Relaxed structures from a DFT study of an ordered monolayer of the alcohol C8H18O (R-OH → RO* + ½ H2, R = octyl) on bare Al(111)

They can include metastable forms, forms that only their symmetry keeps from distorting, and reference structures, such as a clean host or a free molecule. Many lattices were held, and may come from another functional. Learned potentials proposed many of the starting structures, and made any amorphous part.

A slab (12 Al, 8 C, 17 H and 1 O atoms), relaxed in rev-vdW-DF2 with the first 6 atoms held:
38
Lattice="-4.2304 -2.4424 0 0 -4.8848 0 0 0 36" pbc="T T F"
Al -2.82 -3.257 1
Al 0 -3.257 1
Al -1.41 -0.814 1
Al -1.41 -4.071 3.303
Al -2.82 -1.628 3.303
Al 0 -1.628 3.303
Al -2.818 -4.891 5.71
Al -1.403 -2.44 5.707
Al -0.002 -0.009 5.708
Al 0 -3.317 8.012
Al -2.78 -3.234 7.981
Al -1.461 -5.672 8.051
O -4.213 -4.075 9.205
C -3.99 -4.078 10.652
H -2.995 -4.537 10.808
H -0.976 -3.382 10.877
H -3.94 -3.023 10.982
C -0.823 -2.418 11.401
H -1.792 -1.884 11.353
H -3.658 -5.63 12.859
C -0.416 -2.686 12.851
H -1.586 -4.492 13.02
H -0.275 -1.732 13.395
C -1.417 -3.563 13.601
H -2.398 -3.052 13.646
H -4.206 -6.876 14.954
C -0.96 -3.929 15.012
H -2.131 -5.74 15.158
H -0.79 -3.005 15.597
C -1.941 -4.829 15.758
H -2.919 -4.315 15.839
H -0.5 -0.883 17.067
C -1.464 -5.233 17.154
H -2.69 -2.142 17.33
H -1.254 -4.323 17.746
C -2.471 -6.107 17.897
H -3.424 -5.572 18.041
H -2.102 -1.521 18.891

A slab (12 Al, 8 C, 17 H and 1 O atoms), relaxed in rev-vdW-DF2 with the first 6 atoms held:
38
Lattice="-4.2304 -2.4424 0 0 -4.8848 0 0 0 36" pbc="T T F"
Al -2.82 -3.257 1
Al 0 -3.257 1
Al -1.41 -0.814 1
Al -1.41 -4.071 3.303
Al -2.82 -1.628 3.303
Al 0 -1.628 3.303
Al -2.828 -4.845 5.732
Al -4.219 -2.446 5.707
Al -1.443 -2.447 5.712
Al -0.012 -3.273 7.99
Al -1.415 -0.828 7.997
Al -2.831 -3.267 8.517
O -2.686 -3.354 10.246
H -0.294 -0.235 10.997
C -3.595 -3.192 11.328
H -0.331 -2.684 11.268
C -3.943 -4.53 11.967
H -3.001 -5.09 12.124
H -3.115 -2.535 12.079
H -1.373 -1.333 13.137
H -1.428 -3.84 13.334
C -0.443 -1.912 13.298
H -4.052 -3.74 13.977
C -0.785 -3.228 13.993
H -4.086 -6.256 14.136
H -2.397 -2.443 15.205
C -1.467 -3.029 15.345
H -2.458 -4.951 15.433
H -0.818 -2.407 15.991
C -1.796 -4.332 16.068
H -0.868 -4.922 16.196
H -3.388 -3.544 17.301
C -2.451 -4.119 17.433
H -3.416 -6.07 17.572
H -1.794 -3.485 18.056
C -2.75 -5.424 18.166
H -1.822 -1.106 18.353
H -3.235 -5.244 19.139

A slab (12 Al, 8 C, 17 H and 1 O atoms), relaxed in rev-vdW-DF2 with the first 6 atoms held:
38
Lattice="-4.2304 -2.4424 0 0 -4.8848 0 0 0 36" pbc="T T F"
Al -2.82 -3.257 1
Al 0 -3.257 1
Al -1.41 -0.814 1
Al -1.41 -4.071 3.303
Al -2.82 -1.628 3.303
Al 0 -1.628 3.303
Al -2.765 -4.916 5.618
Al -0.001 -4.821 5.617
Al -1.344 -2.402 6.153
Al -3.344 -3.552 7.828
Al -2.002 -5.981 8.569
Al -0.547 -3.608 8.566
O -1.231 -2.332 9.869
H -0.033 -0.868 10.752
C -0.437 -1.874 10.991
H -3.799 -4.998 11.092
H -2.162 -1.249 12.112
H -2.218 -3.76 12.151
C -1.238 -1.834 12.279
C -1.58 -3.202 12.861
H -0.648 -3.793 12.963
H -0.644 -1.265 13.02
H -3.198 -2.506 14.119
H -3.241 -5.022 14.25
C -2.262 -3.089 14.225
C -2.572 -4.423 14.896
H -1.617 -2.491 14.897
H -1.638 -5.011 14.986
H -4.135 -3.676 16.198
H -4.195 -6.184 16.337
C -3.201 -4.267 16.281
H -2.525 -3.672 16.924
H -2.575 -6.189 17.034
C -3.505 -5.595 16.969
H -0.81 -2.405 18.331
C -4.1 -5.424 18.366
H -0.09 -3.952 18.837
H -3.405 -4.88 19.027

A slab (28 Al, 16 C, 34 H and 2 O atoms), relaxed in rev-vdW-DF2 with the first 14 atoms held:
80
Lattice="-9.8709 -2.4424 0 0 -4.8848 0 0 0 36" pbc="T T F"
Al -7.051 -5.699 1
Al -4.23 -5.699 1
Al -8.461 -3.257 1
Al -5.641 -3.257 1
Al -2.82 -3.257 1
Al 0 -3.257 1
Al -1.41 -0.814 1
Al -8.461 -6.513 3.303
Al -7.051 -4.071 3.303
Al -4.23 -4.071 3.303
Al -1.41 -4.071 3.303
Al -5.641 -1.628 3.303
Al -2.82 -1.628 3.303
Al 0 -1.628 3.303
Al -8.462 -4.888 5.645
Al -5.656 -4.91 5.63
Al -7.094 -2.488 5.62
Al -4.215 -2.458 5.617
Al -0.043 -0.02 5.627
Al -1.443 -2.452 5.655
Al -2.797 -4.876 5.823
Al -7.064 -5.792 7.89
Al -9.847 -5.635 7.879
Al -4.303 -5.81 7.963
Al -5.586 -3.31 7.954
Al -8.57 -3.183 8.061
Al -2.843 -3.252 8.242
Al -1.461 -0.87 8.267
O -7.047 -4.13 9.111
O -2.099 -4.46 9.557
C -6.879 -4.326 10.559
H -6.052 -5.05 10.678
H -5.765 -2.502 10.682
H -7.811 -4.785 10.936
C -2.18 -4.406 10.994
H -0.809 -2.761 11.027
H -3.104 -3.854 11.261
C -6.546 -3.027 11.269
H -7.429 -2.362 11.285
H -2.284 -5.441 11.38
H -0.058 -4.326 11.375
C -0.957 -3.711 11.58
H -5.174 -3.992 12.623
C -6.015 -3.276 12.681
H -4.801 -1.491 12.706
H -9.605 -4.167 12.994
C -1.081 -3.413 13.073
H -6.79 -3.762 13.303
H -2.003 -2.824 13.251
C -5.528 -2.003 13.37
H -6.373 -6.185 13.497
H -8.831 -5.68 13.49
C -9.752 -5.075 13.615
H -1.202 -4.355 13.646
H -4.037 -2.982 14.587
H -3.627 -5.389 14.735
C -4.872 -2.269 14.723
H -8.592 -2.941 14.953
C -0.03 -2.218 15.079
H -0.968 -1.639 15.196
C -4.349 -5.894 15.408
H -5.598 -2.775 15.388
H -5.181 -5.179 15.548
H -7.793 -4.416 15.515
C -8.729 -3.829 15.603
H -0.152 -3.122 15.709
H -2.869 -2.02 16.61
H -2.373 -4.422 16.741
C -3.677 -1.282 16.753
H -7.572 -6.526 16.932
C -8.904 -3.368 17.051
H -9.838 -2.782 17.134
C -3.109 -4.909 17.404
H -4.407 -1.755 17.436
H -6.79 -3.121 17.534
H -3.903 -4.174 17.609
C -7.725 -2.537 17.558
H -9.042 -4.253 17.7
H -2.606 -5.133 18.358
H -7.882 -2.201 18.594

A slab (28 Al, 16 C, 34 H and 2 O atoms), relaxed in rev-vdW-DF2 with the first 14 atoms held:
80
Lattice="-5.6405 -4.8848 0 1.4101 -7.3272 0 0 0 36" pbc="T T F"
Al -4.23 -10.584 1
Al -2.82 -8.141 1
Al 0 -8.141 1
Al -4.23 -5.699 1
Al -1.41 -5.699 1
Al -2.82 -3.257 1
Al 0 -3.257 1
Al -4.23 -8.956 3.303
Al -1.41 -8.956 3.303
Al -2.82 -6.513 3.303
Al 0 -6.513 3.303
Al -4.23 -4.071 3.303
Al -1.41 -4.071 3.303
Al 0 -1.628 3.303
Al -1.44 -7.374 5.602
Al -0.03 -4.871 5.612
Al 0.007 -0.034 5.555
Al -2.797 -9.774 5.68
Al -4.258 -7.334 5.663
Al -1.45 -2.497 5.693
Al -2.872 -4.885 5.805
Al -4.254 -10.618 7.8
Al 0.159 -8.178 7.878
Al -1.323 -5.863 7.891
Al -2.829 -8.205 8.102
Al -0.051 -3.333 8.118
Al -4.188 -5.8 8.231
Al -2.791 -3.44 8.536
O -1.943 -9.223 9.504
O -3.575 -4.748 9.755
H -2.846 -6.487 10.609
H -4.157 -8.571 10.83
C -2.883 -5.407 10.847
C -2.069 -9.079 10.941
H -1.834 -5.047 10.874
H -3.831 -10.292 11.046
H -1.697 -8.073 11.216
C -3.511 -9.287 11.378
H -2.802 -2.484 11.415
H -0.013 -0.155 11.69
H -5.104 -6.698 11.934
C -3.544 -5.207 12.198
C -4.998 -5.667 12.323
H -3.467 -4.15 12.507
H -0.221 -3.864 12.767
C -3.733 -9.132 12.881
H -2.928 -5.773 12.924
H 0.202 -5.571 12.914
H -3.472 -8.104 13.198
C 0.466 -4.562 13.287
H -3.047 -9.799 13.435
H -0.517 -7.713 13.519
H -1.478 -2.09 13.646
C -5.442 -5.608 13.787
C 0.151 -8.413 14.059
H -5.248 -4.591 14.18
H -4.789 -6.277 14.381
H -1.912 -4.125 14.659
H -1.487 -5.834 14.756
C 0.212 -4.501 14.795
C -1.233 -4.837 15.165
H 0.469 -3.494 15.176
H 0.898 -5.202 15.311
H -1.887 -9.704 15.446
H -2.293 -7.991 15.378
C -0.177 -8.39 15.555
C -1.632 -8.721 15.882
H 0.074 -7.393 15.966
H -0.922 -1.775 16.081
H -3.661 -4.403 16.516
H -3.272 -6.134 16.595
C -1.524 -4.828 16.665
C -2.987 -5.142 16.981
H -1.253 -3.842 17.085
H -0.866 -5.56 17.17
C -1.929 -8.734 17.381
H -2.989 -8.96 17.582
H -1.702 -7.759 17.84
H -1.322 -9.493 17.9
H -3.182 -5.136 18.065

A slab (28 Al, 16 C, 34 H and 2 O atoms), relaxed in rev-vdW-DF2 with the first 14 atoms held:
80
Lattice="-5.6405 -4.8848 0 1.4101 -7.3272 0 0 0 36" pbc="T T F"
Al -4.23 -10.584 1
Al -2.82 -8.141 1
Al 0 -8.141 1
Al -4.23 -5.699 1
Al -1.41 -5.699 1
Al -2.82 -3.257 1
Al 0 -3.257 1
Al -4.23 -8.956 3.303
Al -1.41 -8.956 3.303
Al -2.82 -6.513 3.303
Al 0 -6.513 3.303
Al -4.23 -4.071 3.303
Al -1.41 -4.071 3.303
Al 0 -1.628 3.303
Al -1.438 -7.373 5.606
Al -5.63 -4.914 5.556
Al -0.027 -4.867 5.61
Al -2.794 -9.77 5.68
Al -4.258 -7.327 5.665
Al -1.45 -2.495 5.703
Al -2.87 -4.883 5.808
Al -4.239 -10.615 7.799
Al 0.181 -8.172 7.883
Al -1.31 -5.862 7.884
Al -2.821 -8.198 8.098
Al -0.036 -3.332 8.118
Al -4.171 -5.793 8.237
Al -2.777 -3.43 8.525
O -1.935 -9.216 9.494
O -3.543 -4.736 9.754
H -2.792 -6.469 10.601
H -4.142 -8.567 10.835
C -2.837 -5.39 10.84
C -2.053 -9.073 10.931
H -1.791 -5.02 10.859
H -3.812 -10.287 11.049
H -1.678 -8.067 11.203
C -3.491 -9.281 11.378
H -2.783 -2.478 11.401
H -5.603 -5.038 11.699
H -5.045 -6.695 11.926
C -3.491 -5.198 12.195
C -4.942 -5.667 12.324
H -3.418 -4.141 12.508
H -0.187 -3.867 12.791
C -3.698 -9.126 12.883
H -2.867 -5.763 12.917
H 0.243 -5.572 12.93
H -3.437 -8.097 13.197
C 0.506 -4.563 13.302
H -3.004 -9.791 13.43
H -0.456 -7.725 13.521
H -1.418 -2.102 13.646
C -5.381 -5.62 13.789
C -1.199 -1.099 14.06
H -5.187 -4.606 14.19
H -4.727 -6.294 14.377
H -1.859 -4.131 14.7
H -1.431 -5.841 14.786
C 0.268 -4.507 14.813
C -1.173 -4.845 15.196
H 0.527 -3.5 15.195
H 0.959 -5.207 15.321
H -2.232 -7.997 15.387
H -1.834 -9.712 15.452
C -0.116 -8.406 15.556
C -1.572 -8.73 15.888
H 0.14 -7.412 15.969
H -0.864 -1.795 16.08
H -3.2 -6.142 16.647
H -3.584 -4.409 16.582
C -1.447 -4.84 16.699
C -2.907 -5.152 17.034
H -1.17 -3.855 17.119
H -0.784 -5.574 17.194
C -1.861 -8.742 17.388
H -2.921 -8.96 17.596
H -1.625 -7.769 17.847
H -1.256 -9.506 17.903
H -3.086 -5.15 18.121

A slab (16 Al, 8 C, 17 H and 1 O atoms), relaxed in rev-vdW-DF2 with the first 8 atoms held:
42
Lattice="2.8203 4.8848 0 -2.8203 4.8848 0 0 0 36" pbc="T T F"
Al 0 1.628 1
Al -1.41 4.071 1
Al 1.41 4.071 1
Al 0 6.513 1
Al 0 3.257 3.303
Al -1.41 5.699 3.303
Al 1.41 5.699 3.303
Al 0 8.141 3.303
Al 2.806 4.881 5.628
Al 1.392 2.444 5.721
Al -0.003 4.875 5.713
Al 1.404 7.322 5.713
Al -1.453 4.095 8.031
Al -0.015 6.505 8.023
Al -0.001 1.57 8.088
Al 1.467 4.108 8.132
O -0.084 3.22 9.278
H -1.358 2.504 10.735
C -0.478 3.173 10.695
H -0.805 4.194 10.965
H -1.679 6.713 11.146
H 2.233 4.088 11.194
C 0.622 2.684 11.62
C 1.629 3.749 12.06
H 1.075 4.642 12.415
H 0.124 2.278 12.522
H 0.321 7.274 12.809
H -1.54 4.732 12.977
C -0.282 8.126 13.182
C -2.177 4.304 13.774
H -0.914 7.71 13.991
H 0.032 0.262 14.155
H -0.721 2.898 14.547
H 0.328 5.181 14.605
C -1.289 3.78 14.904
C -0.308 4.826 15.437
H -1.925 3.414 15.733
H -0.874 5.711 15.784
H 1.138 3.411 16.252
C 0.572 4.302 16.571
H 1.3 5.059 16.904
H -0.035 4.013 17.444

A slab (16 Al, 8 C, 17 H and 1 O atoms), relaxed in rev-vdW-DF2 with the first 8 atoms held:
42
Lattice="-5.6405 0 0 0 -4.8848 0 0 0 36" pbc="T T F"
Al -2.82 -3.257 1
Al 0 -3.257 1
Al -4.23 -0.814 1
Al -1.41 -0.814 1
Al -4.23 -4.071 3.303
Al -1.41 -4.071 3.303
Al -2.82 -1.628 3.303
Al 0 -1.628 3.303
Al -4.226 -2.455 5.642
Al -2.799 -4.874 5.708
Al -0.012 -4.875 5.705
Al -1.406 -2.479 5.674
Al -1.407 -0.887 7.981
Al -4.231 -0.831 7.965
Al -5.597 -3.247 8.053
Al -2.862 -3.235 8.054
O -1.373 -4.136 9.232
H -3.007 -0.597 10.636
C -1.26 -4.254 10.695
H -0.462 -0.109 10.891
H -0.931 -3.271 11.083
C -2.583 -4.698 11.295
H -3.306 -3.859 11.275
H -4.252 -1.567 12.401
H -1.735 -1.224 12.696
C -2.469 -0.394 12.705
C -3.822 -0.92 13.192
H -4.527 -0.072 13.305
H -2.074 -4.524 13.414
H -5.544 -2.867 14.095
H -3.051 -2.556 14.376
C -3.76 -1.713 14.496
C -5.125 -2.256 14.921
H -0.188 -1.412 15.06
H -3.345 -1.08 15.304
H -1.259 -4.242 15.799
H -4.387 -3.943 16.053
C -5.085 -3.097 16.197
C -0.82 -3.626 16.603
H -1.521 -2.799 16.803
H -4.663 -2.491 17.02
H -0.767 -4.248 17.509

A slab (16 Al, 8 C, 17 H and 1 O atoms), relaxed in rev-vdW-DF2 with the first 8 atoms held:
42
Lattice="2.8203 4.8848 0 -2.8203 4.8848 0 0 0 36" pbc="T T F"
Al 0 1.628 1
Al -1.41 4.071 1
Al 1.41 4.071 1
Al 0 6.513 1
Al 0 3.257 3.303
Al -1.41 5.699 3.303
Al 1.41 5.699 3.303
Al 0 8.141 3.303
Al 2.81 4.878 5.646
Al 1.368 2.416 5.659
Al -0.041 4.858 5.662
Al 1.399 7.321 5.772
Al 1.523 4.126 7.946
Al -0.101 6.444 7.961
Al -0.002 1.619 8.229
Al -1.41 4.055 8.238
O -0.586 2.907 9.568
H 0.891 6.646 10.688
C -1.174 2.559 10.851
H -1.705 3.454 11.227
H 0.46 1.268 11.374
H 1.413 3.593 11.438
C -0.112 2.101 11.833
C 0.844 3.198 12.302
H -0.633 1.67 12.709
H 0.253 4.048 12.699
H -0.387 6.771 12.967
H -2.349 4.257 13.208
C -1.021 7.578 13.387
C -0.132 8.66 14.001
H 1.207 2.218 14.192
H 2.048 4.577 14.422
H -1.398 2.431 14.689
H -0.517 4.786 14.859
C 0.8 8.137 15.096
C -1.107 4.333 15.677
H 0.198 7.686 15.909
H -1.73 5.149 16.091
H 0.474 2.997 16.369
C -0.165 3.807 16.76
H 0.497 4.6 17.143
H -0.73 3.399 17.614
